Crystal  Space group  System  Theory  Remark  Energy relative to the P4/mmm order [meV/atom]
V3MoC4  Imma  -  DFT-HSE06  doubtful: it includes the strain energy of another functional's geometry  -5.304
TaNb2Mn3  I4/mmm  ordered, space group I4/mmm, 67% unlike pairs  MS-PBEl  doubtful: it includes the strain energy of another functional's geometry  0.097
Mg3NbIr4  Cmmm  -  HISS  doubtful: it includes the strain energy of another functional's geometry  18.06
Mg6ZnAl  Cmmm  ordered Cmmm structure  vdW-DF2  doubtful: it includes the strain energy of another functional's geometry  1.235
Fe3AlSiGe  P4mm  -  PET-OMat-S (machine-learned potential)  -  -7.629
Ti2RuNi2Si5  P4mm  -  HSEsol  doubtful: it includes the strain energy of another functional's geometry  -6.645
SrLa3Mg4  I41/amd  -  DFT-HSE06  doubtful: it includes the strain energy of another functional's geometry  1.056
Mg4GaPb  Imma  -  BEEF-vdW  doubtful: it includes the strain energy of another functional's geometry  -0.641